Simulation summary

(100) Co2Ni8Zn surface in C2/m, #12, 12.2 Å thin film
functional: r2SCAN
average nearest-neighbor distance: 2.400 angstrom
slab thickness between the outermost nuclei: 11.37 angstrom
shortest interatomic distance d_min: 2.317 angstrom

HgZnS2 in Pna21, (010) surface, 15.9 Å film
functional: HSE06
average nearest-neighbor distance: 2.370 angstrom
slab thickness between the outermost nuclei: 14.48 angstrom
shortest interatomic distance d_min: 2.254 angstrom